trigonal Bi4SnTe7 in P-3m1, conduction electrons / r2SCAN + SOC (remark: The undoped crystal's own electrons and holes change the coefficient by 10 μV/K or more up to 10¹⁹ per cm³ at 300 K, up to 10²⁰ at 600 K and up to 10²⁰ at 900 K, and the second set's often at heavier doping and lower temperature too. Those values, of which some even have their sign reversed, hang on the gap, and on giving electrons and holes the same relaxation time. r2SCAN usually makes a gap too narrow. HSE06 gives these bands a gap of 0.06 eV) / Seebeck coefficient at 900 K (doping 1e+18 per cm³) -25 μV/K / Seebeck coefficient at 900 K (doping 1e+19 per cm³) -32 μV/K
orthorhombic AgSbS in Pnma, positive charge carriers (holes) / r2SCAN + SOC (remark: The undoped crystal's own electrons and holes change the coefficient by 10 μV/K or more up to 10¹⁸ per cm³ at 300 K, up to 10¹⁹ at 600 K and up to 10²⁰ at 900 K, and the second set's often at heavier doping and lower temperature too. Those values, of which some even have their sign reversed, hang on the gap, and on giving electrons and holes the same relaxation time. r2SCAN usually makes a gap too narrow) / Seebeck coefficient at 900 K (doping 1e+19 per cm³) 4 μV/K
WNiP2 in P63/mmc, electrons / HSE06 + SOC / Seebeck coefficient at 900 K (doping 1e+18 per cm³) -8 μV/K / Seebeck coefficient at 900 K (doping 1e+19 per cm³) -8 μV/K / Seebeck coefficient at 900 K (doping 1e+20 per cm³) -8 μV/K
tetragonal SrSnP in P4/nmm, conduction electrons / r2SCAN + SOC (remark: The undoped crystal's own electrons and holes change the coefficient by 10 μV/K or more up to 10²¹ per cm³ at 300 K, up to 10²¹ at 600 K and up to 10²¹ at 900 K, and the second set's often at heavier doping and lower temperature too. Those values hang on the overlap, and on giving electrons and holes the same relaxation time. r2SCAN can close a real gap. HSE06 gives these bands no gap) / Seebeck coefficient at 900 K (doping 1e+18 per cm³) -9 μV/K / Seebeck coefficient at 900 K (doping 1e+19 per cm³) -9 μV/K / Seebeck coefficient at 900 K (doping 1e+20 per cm³) -9 μV/K / Seebeck coefficient at 900 K (doping 1e+21 per cm³) -6 μV/K
trigonal ZnS in P3m1, positive charge carriers (holes) / r2SCAN + SOC / Seebeck coefficient at 900 K (doping 1e+18 per cm³) 729 μV/K / Seebeck coefficient at 900 K (doping 1e+19 per cm³) 531 μV/K / Seebeck coefficient at 900 K (doping 1e+20 per cm³) 335 μV/K / Seebeck coefficient at 900 K (doping 1e+21 per cm³) 154 μV/K
tetragonal Ag2CuSbS4 in I-42m, positive charge carriers (holes) / HSE06 + SOC / Seebeck coefficient at 900 K (doping 1e+18 per cm³) 68 μV/K / Seebeck coefficient at 900 K (doping 1e+19 per cm³) 488 μV/K / Seebeck coefficient at 900 K (doping 1e+20 per cm³) 318 μV/K / Seebeck coefficient at 900 K (doping 1e+21 per cm³) 152 μV/K
monoclinic CaScAlSiO6 in C2, conduction electrons / HSE06 + SOC / Seebeck coefficient at 900 K (doping 1e+18 per cm³) -810 μV/K / Seebeck coefficient at 900 K (doping 1e+19 per cm³) -611 μV/K / Seebeck coefficient at 900 K (doping 1e+20 per cm³) -413 μV/K / Seebeck coefficient at 900 K (doping 1e+21 per cm³) -213 μV/K
rhombohedral Sb2SeS2 in R-3m, positive charge carriers (holes) / r2SCAN + SOC (remark: The undoped crystal's own electrons and holes change the coefficient by 10 μV/K or more up to 10¹⁸ per cm³ at 600 K and up to 10¹⁹ at 900 K, and the second set's often at heavier doping and lower temperature too. Those values, of which some even have their sign reversed, hang on the gap, and on giving electrons and holes the same relaxation time. r2SCAN usually makes a gap too narrow. HSE06 gives these bands a gap of 0.76 eV) / Seebeck coefficient at 900 K (doping 1e+18 per cm³) -5 μV/K